First-principles data

Formula; Space group; System; Theory; Remark; ΔE_sub [eV]
BaMoO3; P63/mmc; Bi substituting for Mo, 1 in 8; BEEF-vdW; doubtful: it includes the strain energy of another functional's geometry; 2.57
triclinic O9S2U; P-1, #2; P dopant on an O site (site 1 of 9), 1 in 18; N12; doubtful: it includes the strain energy of another functional's geometry; 5.24
rock-salt InN; Fm-3m, #225; Fe dopant on an In site, 1 in 16; DFT-r2SCAN; -; 0.87
monoclinic Ge6Si9Sn; Pm, #6; P dopant on a Si site (site 1 of 9), 1 in 18; MS-B86bl; doubtful: it includes the strain energy of another functional's geometry; 0.45
4Hb-TaSe2; P63/mmc; N substituting for Se (site 1 of 2), 1 in 24; SCAN+rVV10; doubtful: it includes the strain energy of another functional's geometry; -0.05
triclinic Ni2PtRuSi8; P-1, #2; Li dopant on a Ni site, 1 in 6; DFT-PBEsol; -; 2.51
tetragonal Al3Ru2; I4/mmm, #139; Si dopant on a Ru site, 1 in 10; DFT-HSE06; -; 2.88
tetragonal CuSc2Se4; I41/amd, #141; Cl dopant on a Se site, 1 in 16; DFT (LDA); doubtful: it includes the strain energy of another functional's geometry; -1.77
tetragonal MnNb2Si2; P4/mbm, #127; Sb dopant on a Si site, 1 in 12; PET-OMat-S (machine-learned potential); "not the ground state; doubtful: the cell isn't fully relaxed"; 2.36
monoclinic Al3Ga2O8; C2/m, #12; N dopant on an O site (site 1 of 3), 1 in 16; DFT-HSE06; doubtful: this method may have relaxed the cell to another structure than the given one; 5.26
monoclinic BaPSb2; C2/m, #12; Rb dopant on a Ba site, 1 in 8; DFT-r2SCAN; -; 1.88
tetragonal BaSe2Zn; P42/m, #84; In dopant on a Zn site, 1 in 8; SevenNet-0 (machine-learned potential); -; 0.37
triclinic Mo3NbSe6Te2; P1, #1; As dopant on a Te site (next to 1 Mo and 2 Nb), 1 in 4; HSE06+D3(BJ); doubtful: it includes the strain energy of another functional's geometry; 0.72
TiAl3-type InPd3; -; Bi dopant on a Pd site (site 2 of 2), 1 in 24; r2SCAN+SOC; doubtful: it includes the strain energy of another functional's geometry; 1.48
tetragonal Cu2Si2Sr; I4/mmm, #139; Pt dopant on a Cu site, 1 in 10; r2SCAN+D3(BJ)-ATM+SOC; -; -1.43
trigonal GeSb4Te7; -; Ru dopant on a Ge site, 1 in 4; PET-MAD-S 1.6 (machine-learned potential); doubtful: it includes the strain energy of another functional's geometry; 0.49
NbS3-I; P-1; Ta substituting for Nb (site 1 of 2), 1 in 8; r2SCAN+D3(BJ)+SOC; doubtful: it includes the strain energy of another functional's geometry; 0.23
MgZnS2; Pmn21; Al substituting for Zn, 1 in 16; DFT-PBEsol; -; 1.00
orthorhombic AsGa4P3; P2221, #17; Ge dopant on an As site, 1 in 4; DFT (LDA); doubtful: it includes the strain energy of another functional's geometry; 1.25
cubic Mg6NSi2; Fm-3m, #225; Sn dopant on a Mg site, 1 in 48; DFT-HSE06; doubtful: it includes the strain energy of another functional's geometry; 0.97
hexagonal Al2Fe3Ge; P63/mmc, #194; Cu dopant on a Fe site, 1 in 18; r2SCAN+rVV10; doubtful: it includes the strain energy of another functional's geometry; 0.40
infinite-layer CaCuO2; -; Sc dopant on a Cu site, 1 in 8; r2SCAN+D3(BJ); -; -5.15
trigonal Ba3MnO9Sn2; P-3m1, #164; Nb dopant on a Sn site, 1 in 4; WC; doubtful: it includes the strain energy of another functional's geometry; -5.23
orthorhombic AsSc4Te3; Cmmm, #65; Ni dopant on an As site, 1 in 4; DFT-r2SCAN; -; 2.41